With HSE, we obtain for Mg$_2$ZnCd$_3$Se$_4$Te$_2$ in Cm a V/N of 29.3 A^3/atom.